protolytic elimination of CH$_{4}$ from W(CH$_{3}$)$_{6}$ + N$_{2}$H$_{4}$ to form W(NH$_{2}$NH)(CH$_{3}$)$_{5}$ in the gas phase | ωB97X-D3(BJ) | d(W-C) for the reacting bond of reactant 1: 2.13 Å | W–C Mayer bond order in the first reactant (reacting bond): 1.09 | Hirshfeld atomic charge on tungsten in reactant 1: 0.64 e | R_H–N (reacting bond in reactant 2): 1.02 Å | MBO of the reacting H–N bond in reactant 2: 0.99
subsurface P interstitial in Mo(110), 1.8 P atoms/nm², most stable site 2.15 to 4.3 Å deep | rev-vdW-DF2 (remark: this method missed its lab check on pure metals; in this small cell a structure with slid planes lies lower) | absorption energy of P relative to PH$_{3}$(g) − 3/2 H$_{2}$(g) (negative = exothermic): 3.91 eV | energy relative to adsorbed P: 6.37 eV
Au in Fm-3m, Al migration by the vacancy mechanism, on Au's site, paired with a vacancy of Au | r2SCAN | QTAIM charge of Al in the ground-state configuration: 1.84 e | magnetic moment of Al in the lowest-energy state: 0 μ_B | relaxation volume in the lowest-energy state: -9.8 Å3 | closest Al-Au contact in the lowest-energy structure: 2.83 Å
amorphous In-Ga-Zn oxide (In:Ga:Zn = 4:1:1), Ga atom (bonded to 5 O; to 4 O without the defect; 2.29 Å from the defect) at interstitial H (charge +1; as a hydroxyl; nearest metals Ga at 2.3 Å, Ga at 2.6 Å, In at 2.7 Å, Zn at 3.2 Å and In at 3.2 Å) | LAK on r²SCAN geometries (remark: such values missed their lab check; a learned potential made the glass) | C_Q(⁷¹Ga): 17.5 MHz